DFT results

When Ti2TaIr (P42/mmc) is calculated with PBEsol, the formation energy is -0.56 eV/atom.
We ran MACE-MPA-0 (machine-learned potential) on trigonal TlSrRbCl6 (P312) and found that its formation energy is -1.72 eV/atom.
When tetragonal SnTiSr2O6 (I4/m) is calculated with PBEsol, the formation energy is -2.78 eV/atom.
We ran MACE-MPA-0 (machine-learned potential) on orthorhombic ZnAl2Mo3V6 (Immm) and found that its formation energy is -0.09 eV/atom.
When SrAuGa2Sn (Imm2) is calculated with HSE06 (remark: doubtful: it includes the strain energy of another functional's geometry), the formation energy is -0.51 eV/atom.
When monoclinic Ir3Ni5Ta4 (C2/m) is calculated with r2SCAN+rVV10, the formation energy is -0.33 eV/atom.
When Ni2SnPb7 (C2) is calculated with PET-OMat-S (machine-learned potential), the formation energy is 0.08 eV/atom.
We ran HSE06 on tetragonal AlCu2Ti (P4/mmm) (remark: doubtful: it includes the strain energy of another functional's geometry) and found that its formation energy is -0.13 eV/atom.
When rhombohedral Cd2RbBO3Br2 (R32) is calculated with r²SCAN, the formation energy is -1.81 eV/atom.
We ran PBEsol on tetragonal ZnSr4O5 (I4) and found that its formation energy is -2.44 eV/atom.
When tetragonal Rh2SrGeP (I4mm) is calculated with PBEsol, the formation energy is -0.92 eV/atom.
We ran PBEsol on trigonal Sn2Ir4Cu3 (P-3m1) and found that its formation energy is 0.07 eV/atom.
When orthorhombic Mn6Ta3Zr2Hf (Cmmm) is calculated with optB86b-vdW (remark: doubtful: it includes the strain energy of another functional's geometry), the formation energy is -0.22 eV/atom.
We ran r2SCAN+D3(BJ) on rhombohedral Mg2SCl2 (R-3m) and found that its formation energy is -2.03 eV/atom.
We ran r²SCAN on orthorhombic GaW (Cmcm) and found that its formation energy is 0.26 eV/atom.
We ran SevenNet-0 (machine-learned potential) on BaLuB2O6 (R-3) and found that its formation energy is -2.83 eV/atom.
We ran PBEsol on AuBGeO4 (I-4) and found that its formation energy is -1.37 eV/atom.
We ran r²SCAN on orthorhombic ZrRb2ClI2Br3 (Fmm2) and found that its formation energy is -1.89 eV/atom.
When tetragonal Zn2ZrGe (I4/mmm) is calculated with rev-vdW-DF2, the formation energy is -0.34 eV/atom.
We ran mBEEF on tetragonal Cs2GeCl2Br2 (I4/mmm) and found that its formation energy is -1.63 eV/atom.
We ran PBEsol on monoclinic ordered Ba0.375Sr0.625Si2 (Pm) and found that its formation energy is -0.35 eV/atom.
When triclinic In2ScKI5Cl (P1) is calculated with PET-MAD-S 1.6 (machine-learned potential), the formation energy is -1.34 eV/atom.
When NbTi2SiC4 (P3m1) is calculated with WC, the formation energy is -0.09 eV/atom.
When orthorhombic AuGe2SiP4 (Fmm2) is calculated with PBEsol+D3 (remark: doubtful: it includes the strain energy of another functional's geometry), the formation energy is -0.04 eV/atom.